- Cu<sub>3</sub>Zn<sub>4</sub> [I4/mmm], -1.5% uniaxial strain along [110]: r2SCAN meta-GGA mean lateral strain ε<sub>lat</sub> 0.593 %
- VAuF<sub>6</sub> [R-3], +2% uniaxial strain along [0001]: HSE06 hybrid DFT mean lateral strain ε<sub>lat</sub> -0.700 %
- Ni<sub>2</sub>Mo<sub>3</sub>Nb<sub>4</sub> [P-3m1], -0.75% uniaxial strain along [1-100]: r2SCAN meta-GGA mean lateral strain ε<sub>lat</sub> 0.294 %
- TaScBa<sub>2</sub>O<sub>6</sub> [P4/mmm], -1.5% uniaxial strain along [001]: DFT (PBEsol) mean lateral strain ε<sub>lat</sub> 0.304 %